Simulation summary

Crystal  Space group  Method  Remark  Energy of mixing from Co and Pt in the Fm-3m structure [meV/atom]
L10 CoPt  P4/mmm  PBEsol+SOC  doubtful: it includes the strain energy of another functional's geometry  -69.32